First-principles data

At the r²SCAN level, LaRhIr2Ga4 (R-3m, #166) shows a colour CIELAB (L*) of 76, a colour CIELAB (a*) of -1, a colour CIELAB (b*) of 1 and a colour CIELAB (C*) of 2. At the r²SCAN level, Zr6Ru5Pt (Immm) shows a colour CIELAB (L*) of 74, a colour CIELAB (a*) of 4, a colour CIELAB (b*) of 1 and a colour CIELAB (C*) of 4.